First-principles data

Ru(0001), with a full layer of H in fcc hollows, O atom (in HO4Ru; bonded to Ru; one of 2 alike) of reacted RuO4 (turned into HO4Ru (with H from the slab, on Ru)), coverage 0.99 per nm² by r2SCAN+rVV10 (remark: other products may be lower) -> d_O-Ru 1.68 Å, height h above the top non-H atom of the adsorbate-free slab 3.6 Å
amorphous SiO2 surface at a coverage of 4.1 Si-CH3 groups per nm², O atom (in O4Ru; bonded to Ru; one of 2 alike) of reacted RuO4 (turned into CH3O4Ru (with CH3 from the slab, on Si)), coverage 0.69 × 10¹⁴ cm⁻² by r2SCAN+rVV10 (remark: one small patch, and a learned potential made the glass; other products may be lower) -> d_O-Ru 1.68 Å, height h above the top non-H atom of the adsorbate-free slab 0.8 Å
hydroxylated monoclinic ZrO2(-111) surface (4.5 bridging OH/nm²), O atom (bonded to Ru, and to Zr of the surface; one of 2 alike) of intact adsorbed RuO4, coverage 0.75 × 10¹⁴ cm⁻² by r2SCAN+rVV10 (remark: a bond of the surface opens) -> d_O-Ru 1.79 Å, length of the O-Zr bond to the substrate 2.18 Å, height h above the top non-H atom of the adsorbate-free slab 0.8 Å
clean W(110), O atom (bonded to Ru, and to 3 W of the surface; one of 3 alike) of intact adsorbed RuO4, coverage 0.88 × 10¹⁴ cm⁻² by r2SCAN+rVV10 (remark: partly dissociated, with a bond stretched by over 18%; at best metastable, as a reacted form is lower) -> d_O-Ru 2.10 Å, shortest O(adsorbate)–W(surface) bond length 2.07 Å, longest adsorbate–surface O–W bond 2.22 Å, height h above the top non-H atom of the adsorbate-free slab 1.3 Å
clean NiSi(010) surface (indexed in Pnma with b as the shortest axis), O atom (in O3Ru; bonded to Ru, and to Si of the surface) of reacted RuO4 (split into O3Ru (on Ni and Si) and O (on Si)), coverage 0.89 × 10¹⁴ cm⁻² by r2SCAN+rVV10 (remark: the thin slab distorts; the surface is metastable, as it has a lower form; other products may be lower) -> d_O-Ru 2.09 Å, length of the O-Si bond to the substrate 1.60 Å, height h above the top non-H atom of the adsorbate-free slab 1.5 Å